First-principles data

1. TiB2 [P6/mmm], Cl trapped at a vacancy of B, Cl next to 3 B and 6 Ti: r2SCAN q_Bader(Cl) -1.23 e, Bader atomic volume of chlorine 13.7 Å3